Hf2TiN (space group No. 71) by r2SCAN -> compression modulus 166 GPa
Ta6Mn23 (space group No. 225) by r2SCAN -> compression modulus 112 GPa
Be4P2S (space group No. 119) by r2SCAN -> compression modulus 97 GPa
BeTa2O6 (space group P321) by r2SCAN -> compression modulus 169 GPa